Simulation summary

Compound	Case	Functional	Remark	C-H distance in the transition state (breaking bond) [Å]	Magnitude of the transition state's imaginary frequency (rigid slab) [cm-1]	Net Bader charge on the adsorbate in the transition state [e]	Zero-point correction to the forward barrier [eV]
transfer of one hydrogen atom from a ligand of adsorbed Co(acac)3 onto the Co(0001) surface to leave adsorbed Co(CH3C(O)CHC(CH2)O)(acac)2	acac: acetylacetonate	rev-vdW-DF2	close to its periodic image, so may depend on the cell's size; the barrier may be far too high, as the path may not begin at the reactant's lowest pose; it probably has a faster way to split	1.46	830	-1.86	-0.11
decomposition of surface-bound CH3CH2CHCH2 to surface-bound CH3CHCHCH2 and hydrogen adatom on Rh(100)	-	rev-vdW-DF2	-	1.39	445	-0.02	-0.08
HCOOH* → COOH* + H* on ethylbenzene-precovered Ru(10-15) (1.8 molecules/nm²)	1.69 nm² cell, PhEt: ethylbenzene	rev-vdW-DF2	the saddle is mainly another motion than the bond's breaking	1.16	158	-0.56	-0.05
reaction Cu(dmap)* → Cu(CH3N(CH3)CH2C(CH3)O)* + H* on Al/Cu-terminated η2-CuAl(001) (axes b < c < a)	dmap: 1-dimethylamino-2-propoxide	rev-vdW-DF2	the barrier may be too low, as DFT didn't follow the whole path	2.01	269	-1.09	-0.21
the reaction Mo(CH2CHCH2)Cp(CO)2* → Mo(cyclo[CCHCHCHCH])(CH2CHCH2)(CO)2* + H* on Mo(110) precovered with 9.1 NH per nm²	1.75 nm² cell	rev-vdW-DF2	the layer has a lower arrangement that the search missed; the barrier may be too high, as the path starts above the reactants' lowest state; the layer rearranges into a higher form than its reference, and a lower one may exist	1.41	893	-2.67	-0.19
the reaction CCCHCHO* → CCCHCO* + H* on Ir(100)	-	rev-vdW-DF2	-	1.30	107	-0.58	-0.13
reaction Hf(CH3O)(MeCp)2(CH3)* → Hf(cyclo[C(CH2)CHCHCHCH])(CH3O)(MeCp)(CH3)* + H* on Hf/N-terminated HfN(100)	-	rev-vdW-DF2	-	1.65	1078	-1.23	-0.16
the reaction Ni(CH2CHCH2)(Cp)* → Ni(cyclo[CCHCHCHCH])(CH2CHCH2)* + H* on Si-terminated NiSi2(111) precovered with 15.6 Si per nm²	1.15 nm² cell	rev-vdW-DF2	the barrier may be far too high, as the path may not begin at the reactant's lowest pose; the surface itself rearranges; the layer rearranges into a lower form than its reference	1.62	636	-0.32	-0.15
surface reaction cyclo[C(CH)CCHCHCH]* → cyclo[C(CH)CCCHCH]* + H* over the Al-terminated (10-11) plane of Ni2Al3	-	rev-vdW-DF2	-	1.73	933	-3.49	-0.19
the reaction CH3CHCHC* → CH2CHCHC* + H* on Si/Ti-terminated C54-TiSi2(131) (axes a < b < c)	-	rev-vdW-DF2	-	1.70	857	-2.11	-0.13
reaction Ni(iPr-dad)2* → Ni(CH3CH(CH3)NCHCHNC(CH3)CH3)(iPr-dad)* + H* on Ni/Si-terminated NiSi(111) precovered with 2.6 H per nm²	1.54 nm² cell, iPr-dad: 1,4-diisopropyl-1,4-diazabutadiene	rev-vdW-DF2	-	1.52	635	-0.53	-0.17